Calculated properties

[SCAN] WMoS2Se2 in Cm, sheet, 2 layers: electron effective mass m* = 0.40 mₑ
[PBEsol] Cs2MnH6 in Fm-3m: electron effective mass m* = 2.80 mₑ
[PBE] Na2HfWO6 in R-3 (remark: doubtful): electron effective mass m* = 0.54 mₑ
[PBEsol+D3(BJ)] Mg2Hg2Se3S in Fmm2: electron effective mass m* = 0.10 mₑ
[r2SCAN+rVV10] Ge4SOSeTe in Pm (remark: doubtful): electron effective mass m* = 0.76 mₑ
[optB88-vdW] Hf2SnS6 in C2/m, sheet, 2 layers: electron effective mass m* = 0.51 mₑ
[LDA] SbI3Cl3F5 in P1: electron effective mass m* = 1.99 mₑ
[LDA] Sn5S9Se in Cm, two-dimensional (2D) nanosheet, 1-layer-thick film (remark: doubtful): electron effective mass m* = 0.36 mₑ
[PBE+D3(BJ)] ZrSSe in P3m1, sheet, 3 layers: electron effective mass m* = 0.43 mₑ
[rev-vdW-DF2] rhombohedral CrCl3, two-dimensional (2D) nanosheet, 1-layer-thick film (remark: doubtful): electron effective mass m* = 3.13 mₑ
[r²SCAN] Cs3Rb3Cl3I2Br in Cmm2: electron effective mass m* = 0.34 mₑ
[PBEsol] SiGe3N4O2 in P1: electron effective mass m* = 0.38 mₑ
[PBE] CdInGaSe4 in I-4: electron effective mass m* = 0.12 mₑ
[PBE] LaY2ScO6 in R3: electron effective mass m* = 0.89 mₑ
[optB88-vdW] MoSeTe in P63mc: electron effective mass m* = 0.50 mₑ
[PBE+D3(BJ)] 2H-GaS, two-dimensional (2D) nanosheet, 2-layer slab: electron effective mass m* = 0.52 mₑ
[r2SCAN+D3(BJ)] AlSe in C2/m, two-dimensional (2D) nanosheet, 2-layer slab: electron effective mass m* = 0.38 mₑ
[revPBE] Zr3Si3N8 in R-3m: electron effective mass m* = 0.52 mₑ
[PBEsol] InAlSe3 in R3c (remark: doubtful: the gap is so narrow that the bands may be inverted): electron effective mass m* = 0.05 mₑ
[PBEsol] In2Ga2Se3S, two-dimensional (2D) nanosheet: electron effective mass m* = 0.19 mₑ
[PBE] RbAlHf2S6 in P4/mmm (remark: doubtful: the gap is so narrow that the bands may be inverted): electron effective mass m* = 0.57 mₑ
[r²SCAN] InGa2AlSbAs3 in Cm: electron effective mass m* = 0.06 mₑ
[MS2] YLuSi2O7 in C2: electron effective mass m* = 0.49 mₑ
[PBEsol+U] Na3CuO2 in R-3c: electron effective mass m* = 0.71 mₑ